First-principles data

We ran DFT-r2SCAN on Mg2ZrO4 (space group P4_122) and found that its density is 4.10 g/cm³ and its cohesive energy is 6.16 eV/atom. We ran DFT-r2SCAN on MnAuSi2 (space group Pmm2) and found that its density is 8.11 g/cm³, its energy above competing phases is 74 meV/atom, its cohesive energy is 4.12 eV/atom and its states at Fermi level is 0.29 per eV per atom. We ran r²SCAN+rVV10 on Nd2Pd3Sb4 (space group P2_1/m) and found that its density is 8.73 g/cm³, its energy above competing phases is 26 meV/atom and its states at Fermi level is 0.42 per eV per atom. We ran DFT-r2SCAN on PrNiGe3 (space group Cmmm) and found that its density is 7.32 g/cm³, its energy above competing phases is 5 meV/atom and its states at Fermi level is 0.27 per eV per atom. When LiCuTe (space group P4/nmm) is calculated with r²SCAN+rVV10, the density is 5.41 g/cm³ and the cohesive energy is 3.25 eV/atom. We ran r²SCAN+rVV10 on TeI2 (space group I4_1/amd) and found that its density is 4.77 g/cm³, its energy above competing phases is 197 meV/atom, its cohesive energy is 1.72 eV/atom and its states at Fermi level is 0.48 per eV per atom. When spinel MgSc2Se4 (space group Fd-3m) is calculated with r²SCAN+rVV10, the density is 4.14 g/cm³ and the cohesive energy is 4.84 eV/atom. When K2VO(SeO4)2 (space group Cc) is calculated with DFT-r2SCAN, the density is 3.64 g/cm³, the energy above competing phases is 29 meV/atom and the cohesive energy is 4.18 eV/atom. Experimentally, Bi2O3 (P21/c) has a cohesive energy of 3.61 eV per atom (heats of formation). Experimentally, Bi2O3 (bismite, P21/c) has a density of 9 g/cm³. When HP-Bi2O3 (space group P31c) is calculated with DFT-r2SCAN, the density is 9.64 g/cm³ and the cohesive energy is 3.87 eV/atom. When Y7Ge (space group P2_1/c) is calculated with DFT-r2SCAN, the density is 4.58 g/cm³, the energy above competing phases is 42 meV/atom, the cohesive energy is 4.36 eV/atom and the states at Fermi level is 0.64 per eV per atom. We ran revTPSS on MnRh3Al4 (space group Im-3m) and found that its density is 7.54 g/cm³ and its states at Fermi level is 0.61 per eV per atom. When CuHfSnO5 (space group P2_12_12_1) is calculated with r²SCAN+rVV10, the density is 7.89 g/cm³, the energy above competing phases is 135 meV/atom and the cohesive energy is 5.81 eV/atom. We ran r²SCAN+rVV10 on FeHfZrS5 (space group P2/c) and found that its density is 4.68 g/cm³, its energy above competing phases is 9 meV/atom, its cohesive energy is 5.60 eV/atom and its states at Fermi level is 0.11 per eV per atom. We ran DFT-r2SCAN on HfTa2Co9 (space group P-3m1) and found that its density is 12.24 g/cm³, its energy above competing phases is 82 meV/atom, its cohesive energy is 5.47 eV/atom and its states at Fermi level is 0.85 per eV per atom. In the lab, ZnS (phase not stated) shows a density of 4.1 g/cm³ (Ag-activated, small amount) and a cohesive energy of 3.16 eV per atom. When B1 ZnS (NM calculation) is calculated with r²SCAN+rVV10, the density is 5.05 g/cm³ and the cohesive energy is 3.07 eV/atom. We ran r²SCAN+rVV10 on BiAuO(SO4) (space group C2/m) and found that its density is 6.80 g/cm³, its energy above competing phases is 115 meV/atom and its cohesive energy is 4.11 eV/atom. We ran DFT-r2SCAN on MnFeHfN3 (space group I4/mmm) and found that its density is 8.34 g/cm³, its energy above competing phases is 258 meV/atom, its cohesive energy is 5.47 eV/atom and its states at Fermi level is 0.27 per eV per atom. We ran r²SCAN+rVV10 on GeRu2O7 (space group Pnma) and found that its density is 5.83 g/cm³, its energy above competing phases is 86 meV/atom and its cohesive energy is 4.98 eV/atom. When InGaRu2O6 (space group R32) is calculated with DFT-r2SCAN, the density is 7.30 g/cm³ and the cohesive energy is 4.85 eV/atom. When xenotime-type ScAsO4 (NM calculation) is calculated with r²SCAN+U, the density is 4.41 g/cm³. When orthorhombic ZnSnN2 (space group Pna2_1) is calculated with DFT-r2SCAN, the density is 6.54 g/cm³, the energy above competing phases is -71 meV/atom and the cohesive energy is 3.67 eV/atom. We ran DFT-r2SCAN on LuIrO4 (space group P2_1/c) and found that its density is 10.14 g/cm³, its energy above competing phases is 17 meV/atom and its cohesive energy is 5.89 eV/atom. We ran DFT-r2SCAN on La6Cu5GaAl18 (space group P4mm) and found that its density is 4.78 g/cm³, its energy above competing phases is 8 meV/atom, its cohesive energy is 4.20 eV/atom and its states at Fermi level is 0.23 per eV per atom. When Ca5GeP2 (space group P2_1/m) is calculated with DFT-r2SCAN, the density is 2.62 g/cm³, the energy above competing phases is 20 meV/atom and the cohesive energy is 3.72 eV/atom. When Sc2Ga3N5 (space group P3m1) is calculated with DFT-r2SCAN, the density is 5.37 g/cm³, the energy above competing phases is 34 meV/atom, the cohesive energy is 5.28 eV/atom and the states at Fermi level is 0.06 per eV per atom. We ran r²SCAN+rVV10 on Mn3ZrS5 (space group C2/m) and found that its density is 4.34 g/cm³, its energy above competing phases is 12 meV/atom and its cohesive energy is 4.85 eV/atom. When NiMnTi2N4 (space group Pc) is calculated with DFT-r2SCAN, the density is 5.72 g/cm³ and the cohesive energy is 5.59 eV/atom. When GdGaO2 (space group C2/m) is calculated with DFT-r2SCAN, the density is 6.65 g/cm³, the energy above competing phases is 64 meV/atom, the cohesive energy is 5.86 eV/atom and the states at Fermi level is 0.03 per eV per atom. When Fe4Ni2Pt (space group Cmmm) is calculated with DFT-r2SCAN, the density is 10.49 g/cm³, the energy above competing phases is 24 meV/atom and the states at Fermi level is 0.72 per eV per atom. We ran r²SCAN+U on Ba2Sr6Ti5Re3O24 (space group C2/m) and found that its density is 6.65 g/cm³ and its energy above competing phases is 20 meV/atom. We ran r²SCAN+U on La2Cu2O5 (space group Pnma) and found that its density is 5.53 g/cm³ and its energy above competing phases is 47 meV/atom. When GaMo3N5 (space group P1) is calculated with DFT-r2SCAN, the density is 7.62 g/cm³, the energy above competing phases is 82 meV/atom, the cohesive energy is 5.35 eV/atom and the states at Fermi level is 0.08 per eV per atom.